Computed values

r2SCAN+D3(BJ) predicts that chalcopyrite CuBSe2 (I-42d) has a static dielectric constant of 9.8.

PBEsol gives Y$_{2}$MoO$_{6}$ (I$\bar{4}$2m) a static dielectric constant of 12.5.

PBEsol predicts that BeInAlTeSe3 (P1) (remark: doubtful) has a static dielectric constant of 10.7.

r2SCAN gives tetrarooseveltite (bismuth orthoarsenate) (-0.5% (110) biaxial strain) a static dielectric constant of 31.8.

r2SCAN+D3(BJ)-ATM predicts that Al$_{4}$SiC$_{4}$ (P6$_{3}$mc) (+2.25% axial strain in the [11$\bar{2}$0] direction) has a static dielectric constant of 14.8.

r2SCAN gives LiMg$_{2}$AlO$_{4}$ (I$\bar{4}$2m) a static dielectric constant of 5.9.

PBEsol predicts that CaMg$_{2}$CdO$_{4}$ (Cmmm) has a static dielectric constant of 33.8.

r2SCAN+D3(BJ)-ATM predicts that aluminium tetraoxycarbide (Al$_{4}$CO$_{4}$) (Cmc2$_{1}$) (+2% strain along the [010] axis, no transverse cell relaxation) has a static dielectric constant of 5.9.

r2SCAN predicts that BaMg$_{2}$As$_{2}$O$_{8}$ (R$\bar{3}$) has a static dielectric constant of 10.2.

In experiments on Ba2ScSbO6 (tetragonal), the static permittivity is 24.3 (at 1 MHz). r2SCAN+D3(BJ) predicts that Ba$_{2}$ScSbO$_{6}$ (Fm$\bar{3}$m) has a static dielectric constant of 19.4.

PBEsol predicts that Cu$_{3}$TaS$_{2}$Te$_{2}$ (Cmm2) (at a pressure of 2 GPa) has a static dielectric constant of 9.2.

PBEsol predicts that BaSrCdP2 (Cmc21) (remark: doubtful) has a static dielectric constant of 17.5.